Within r2SCAN molecular dynamics, the recoil ejection of Hf from the surface of bare m-HfO2(-111) surface (T = 0 K, cell area A = 1.31 nm², E_recoil = 17.38 eV, outward and ⊥ surface, Hf bound to 6 substrate O atoms, height −0.91 Å relative to the topmost atom, single trajectory) is found to have a local magnetic moment in the atomic spheres of the Hf at 13.65 fs of 0.00 μB, a local magnetic moment in the atomic spheres of the Hf at 25.26 fs of 0.00 μB, a local magnetic moment in the atomic spheres of the Hf at 41.1 fs of 0.00 μB, a local magnetic moment in the atomic spheres of the Hf at 58.99 fs of 0.00 μB, a local magnetic moment in the atomic spheres of the Hf at 78.66 fs of 0.00 μB and a local magnetic moment in the atomic spheres of the Hf at 108.3 fs of 0.00 μB.